DFT results

r2SCAN+D3(BJ) run on ReSSe (Pm) finished: density of electronic states g(E) within roughly 0.4 eV on either side of the Fermi level = 0.279 states/eV per atom
GGA-PBEsol run on Mn2Au5 (C2/m), spins alternating (010) planes finished: theoretical band-gap energy = 0.00 eV
r²SCAN run on alpha-nickel(II) molybdate (remark: doubtful) finished: harmonic mean of the directional hole effective masses = 2.729 m_e
r2SCAN+rVV10 run on Al2InAs3 (Cmc2_1), ε_[001] = +1.5%, uniaxial finished: theoretical band-gap energy = 1.56 eV
HSE03+SOC run on ZnSnGePAs (P1), ε_biax = -1% in the (001) plane finished: theoretical band-gap energy = 0.20 eV
GGA-PBEsol run on Ga4AlBP6 (P3m1) finished: electron band mass = 0.24 m_e
HSE run on ScPd6Pb2 (P-62m) finished: density of electronic states g(E) within roughly 0.2 eV on either side of the Fermi level = 0.184 states/eV per atom
r²SCAN run on Nb2Cr3Mo4 (P-3m1) finished: theoretical band-gap energy = 0.00 eV
r²SCAN run on SrAg2Sn2 (P4/nmm) finished: ΔEf = -0.36 eV per atom
MACE-MPA-0 (machine-learned potential) run on Co2AgAl (P4/mmm) finished: wavenumber of the lowest-lying optical phonon at the Brillouin zone centre (negative if imaginary) = 30.61 1/cm
r2SCAN+rVV10 run on FeNb2TeS5 (Cm) finished: lattice parameter along the a axis = 12.68 Å, unit-cell parameter b = 3.315 Å, c-axis length = 9.898 Å, D_calc = 4.753 g/cm³, mean distance to the closest neighbouring atom = 2.394 Å, lattice angle β of the conventional cell = 117.2 deg
r²SCAN run on SnPbGe4Si10 (Amm2), +1.5% biaxial strain parallel to (010), zero out-of-plane strain finished: mean distance to the closest neighbouring atom = 2.420 Å, min. Pb–1NN distance = 2.632 Å, longest Pb–X distance (X = first-shell neighbor) = 2.645 Å
r²SCAN run on TiNb2Mo3 (Cmmm) finished: longest Mo–X distance (X = first-shell neighbor) = 2.789 Å
LDA+U run on U2O2Cl5 (Cmmm) finished: average volume per atom = 25.7 A^3/atom
r²SCAN run on zinc-blende gallium(III) antimonide (F-43m) finished: average volume per atom = 28.9 A^3/atom
HSE run on Sr2BiSbO2S3 (P-1), P-1 chemical order, 60% hetero-pairs finished: ΔE relative to the Cm configuration = -4.771 meV per atom
rVV10 run on C4H5N3O5 (P-1), at 1 gigapascals (remark: doubtful) finished: harmonic mean of the directional hole effective masses = 3.180 m_e
mTASK run on PbMg2Se2Te (Immm), ε_[001] = +1.5%, uniaxial finished: electron band mass = 0.14 m_e
GGA-PBEsol run on MoIr8 (I4/mmm) finished: lattice parameter along the a axis = 8.147 Å, c-axis length = 3.834 Å, D_calc = 21.32 g/cm³, mean distance to the closest neighbouring atom = 2.682 Å
DFT-LDA run on YbPd2Pt (P4/mmm) finished: average band velocity magnitude at EF = 0.684 10⁵ m/s
B3LYP run on C2H4P4 (Cc) finished: theoretical minimum vertical band gap = 2.447 eV
MACE-MPA-0 (machine-learned potential) run on La2VAlO6 (P4/mmm) finished: wavenumber of the lowest-lying optical phonon at the Brillouin zone centre (negative if imaginary) = -166.6 1/cm
GGA-PBEsol run on La3RuSi (Pm-3m) finished: density of electronic states g(E) within roughly 0.2 eV on either side of the Fermi level = 0.556 states/eV per atom, G_Hill = 26.83 GPa, E_Hill = 70.20 GPa, C11 = 111.8 GPa, C12 = 35.69 GPa, C44 = 21.17 GPa
r²SCAN run on Al2GaP2As (I4mm), ε_biax = +1.5% in the (110) plane finished: density of electronic states g(E) within roughly 0.2 eV on either side of the Fermi level = 0.395 states/eV per atom, total energy per atom referenced to zero strain = 4.354 meV per atom, mean in-plane stress (negative in compression) = 2.687 GPa